Calculated properties

According to r²SCAN+rVV10, the etch step (*Ge)SiH3 + H2O(g) → *GeH + SiH3(OH)(g) (H2O breaking the last Si-Ge back bond) on Ge(111), with one H on each top Ge atom (1.25 nm² cell) has a ZPE correction to the activation energy from the adsorbed state of 0.02 eV, a ΔZPE (separated reactants → TS) of 0.09 eV, a ZPE correction to E<sub>ads</sub> (before reaction) of 0.07 eV and a zero-point energy correction to the reaction energy from separated reactants to separated products of -0.01 eV. According to rev-vdW-DF2//r²SCAN+rVV10, the reaction 1/2 O2(g) → O(surface) on O-covered (0.6 per nm²) rearranged C54-TiSi<sub>2</sub>(001), starting from the bare surface (simulation cell with a 1.57 nm² cross-section parallel to the surface) (remark: not checked against measurements; a rebuilt layer, which a real surface needn't reach) has an integral reaction energy at this coverage, averaged from zero coverage of -4.39 eV. According to r²SCAN+rVV10, a short-circuited TiN(111)/Al<sub>0.67</sub>Sc<sub>0.33</sub>N(0001)/TiN(111) capacitor with a wurtzite film and Ti-terminated electrodes (8 cation planes thick, ordered alloy with zigzag chains of the rarer cation, rock-salt TiN strained to fit the film, single domain, with Mg in place of all the outermost cations at its top interface, polarized toward the top interface, planes counted from the interface that the polarization points away from) (remark: not checked against measurements; the electrode is strained by up to 5.6%; an interface reacted) has a local cation–anion polar displacement normal to the interface at cation plane 1 of 0.62 Å, a local cation–anion polar displacement normal to the interface at cation plane 2 of 0.51 Å, a local cation–anion polar displacement normal to the interface at cation plane 3 of 0.52 Å, a local cation–anion polar displacement normal to the interface at cation plane 4 of 0.53 Å, a local cation–anion polar displacement normal to the interface at cation plane 5 of 0.52 Å and a local cation–anion polar displacement normal to the interface at cation plane 6 of 0.51 Å. According to DFT-HSE06, a Si dangling bond (backed by two Si and one O) with added Br near the interface of SiO2 on Si0.75Ge0.25(001) strained to Si (0.8 Å deep in Si<sub>0.75</sub>Ge<sub>0.25</sub>, measured from interface 2) (remark: one site in one model) has a total spin magnetic moment (q = 0) of 0.00 μB, a nearest-neighbor distance of the Br atom, to Si, charge state 0 of 2.210 Å and an intrinsic atomic orbital (IAO) partial charge of Br in charge state 0 of -0.18 e. According to r²SCAN+rVV10//rev-vdW-DF2, the reaction Pt(CH2CHCH2)2* → Pt(CH2CHCH2)(CH2CHCH)* + H* on Si-terminated PtSi(011) (axes b < a < c) precovered with 2.5 H per nm² (1.58 nm² cell) (remark: the same calculation in rev-vdW-DF2 missed its lab check on clean surfaces' barriers; the barrier may be too low, as DFT didn't follow the whole path) has an E<sub>a</sub> from the adsorbed reactant of 0.94 eV, a transition-state energy relative to the gas-phase reactant of -3.38 eV and a transition-state energy relative to that on the clean surface, both referenced to the gas phase of 0.07 eV. At the rev-vdW-DF2 level, an ordered monolayer of the phosphonic acid C6H7O3P (R-PO(OH)2 → RPO3H* + ½ H2, R = phenyl) on clean TiC(100) (2-molecule cell, 4.29 molecules/nm²) (remark: this kind of calculation missed its lab check; such tilts were far too large) shows an average chain tilt angle with respect to the surface normal of 33 degrees. According to r²SCAN+rVV10, polar Pca2₁ HfO<sub>2</sub> with cation-site fractions of 9.38% Ga and 9.38% V (cell and ions relaxed to zero stress, single Hf<sub>26</sub>Ga<sub>3</sub>V<sub>3</sub>O<sub>64</sub> SQS cell, single-domain state, 1 along the long axis, 3 along P measured from the fluorite phase) (remark: not checked against measurements) has an e<sub>31</sub> of -3.37 C/m², an e<sub>32</sub> of -1.99 C/m², an e<sub>15</sub> of -0.67 C/m² and an e<sub>24</sub> of 0.62 C/m². At the DFT-HSE06 level, Y<sub>Si</sub> in beta-CSi (electrically neutral, paramagnetic with 1 unpaired e⁻) (remark: from a small supercell, whose images affect the defect strongly) shows an Y–C interatomic distance (3 closest C neighbours) of 2.19 Å, a force constant k of the Y–C stretch (3 nearest C atoms) of 12.2 eV/Å², an Y–C distance (4th nearest C atom) of 2.21 Å and a spring constant along the line from yttrium to the 4th closest carbon atom of 10.4 eV/Å². According to ωB97M-V//ωB97X-D3(BJ), the gas-phase protolysis Ga(C2H5)3 + PH3 → Ga(C2H5)2(PH2) + C2H6 has an enthalpy of reaction at 298 K of -66.4 kJ mol⁻¹, a reaction Gibbs free energy (T = 100 °C, p = 1 bar) of -67.9 kJ mol⁻¹, a reaction Gibbs free energy (T = 200 °C, p = 1 bar) of -68.8 kJ mol⁻¹, a reaction Gibbs free energy (T = 300 °C, p = 1 bar) of -69.8 kJ mol⁻¹ and a reaction Gibbs free energy (T = 400 °C, p = 1 bar) of -70.7 kJ mol⁻¹. At the LAK on r²SCAN geometries level, an O atom (bonded to 4 Zn; 3.34 Å from the defect) at an O vacancy (charge +2; the missing O was bonded to 3 In and 1 Zn; nearest metals Zn at 2.1 Å, In at 2.4 Å, In at 2.5 Å, In at 3.0 Å and Zn at 3.7 Å) in amorphous indium-zinc oxide (2:1 In:Zn) (remark: such values missed their lab check; a learned potential made the glass; includes a lasting rearrangement of the glass) shows an oxygen-17 quadrupolar coupling C_Q of 1.74 MHz. At the rev-vdW-DF2 level, CH<sub>4</sub> adsorbed on Ru(10-15) already carrying 7.4 CH<sub>3</sub> adsorbates per square nanometre (1.35 nm² of surface per periodic cell) (remark: this method missed its lab check on clean surfaces) shows a chemisorption or physisorption energy (negative if bound) of -0.19 eV and a shift in adsorption energy vs. the clean surface (positive if weaker) of 0.11 eV. According to DFT-r2SCAN, Mn<sub>Al</sub> in rhombohedral AlLaO<sub>3</sub> [R-3c] (net spin moment: 4 μB for charge 0, 5 μB for charge -1) (remark: from an extrapolated curve; such barriers missed their lab check, and real ones can be far lower) has a classical hole trapping barrier from configuration-coordinate potential energy curves, defect charge -1 before capture of 0.81 eV. According to DFT-r2SCAN, Na diffusion by exchange with a vacancy in TaN (tantalum nitride) [P-6m2] (Ta-substitutional, in a pair with V_Ta, rich limits at Δμ<sub>i</sub> = 0 or zero vacancy formation energy, whichever is reached first, without other compounds) (remark: this method missed its lab check; a structure wasn't relaxed in its final electronic state; diffusion in real samples may be far faster) has a Q with thermal equilibrium vacancies (Ta-rich limit) of 6.02 eV and a Q with thermal equilibrium vacancies (N-rich limit) of 3.37 eV. According to rev-vdW-DF2//r²SCAN+rVV10, the etch step (*N)2(*NH)Si(CH3) + HCl(g) → (*N)2(*NH)SiCl + CH4(g) (HCl replacing CH3) on β-Si3N4(0001) with 6.0 NH2 and 6.0 NH per nm² (1.50 nm² cell) (remark: not checked against measurements) has an energy of the separated products relative to the separated reactants of -1.23 eV, a relative energy of the adsorbed product state (separated reactants = 0) of -1.35 eV and a desorption energy of the gas-phase product of 0.12 eV. At the DFT-r2SCAN level, an In atom (bonded to 6 O; 3.82 Å from the defect) at an O vacancy with one H 2.5 Å away (charge -1; as H on metal; the missing O was bonded to 3 In and 1 Zn; the metals nearest to the vacant site are In at 1.6 Å, In at 1.8 Å, Zn at 2.7 Å, In at 2.7 Å and In at 3.3 Å) in amorphous In-Ga-Zn oxide (In:Ga:Zn = 5:1:3) (remark: not checked against measurements; a learned potential made the glass; metals trap two of the electrons, and in HSE06 such forms are almost never as stable as charge +1; without the cell's charged background, about 0.2 eV higher per unit of positive charge; with the core hole its sign may differ) shows an In 1s XPS binding energy shift (initial-state approximation) referenced to the mean of all In sites in the defect-free film of 0.15 eV and an In 1s binding energy shift in the initial-state approximation, relative to the same atom without the defect of -0.03 eV. According to r²SCAN-D4/SMD//B3LYP-D4, Si-H bond oxidation by aqueous ClO⁻ (SiGe cluster model SiH(GeH<sub>3</sub>)<sub>2</sub>-H) (1 M etchant, +3 explicit H2O, multi-step oxidation) (remark: this method missed its lab check; the change with temperature is unreliable; only the oxidant's O transfer was searched, and its Cl transfer may be much faster) has a common logarithm of the transition-state theory (TST) rate per bond per second in 1 molar etchant at 80 °C of 4.6.